Simulation summary

formula & space group & method & volume per atom [A^3/atom] \\
\hline
As1 Nb1 Sb2 Ta2 & Amm2, no. 38 & r2SCAN+D3(BJ) & 19.6 \\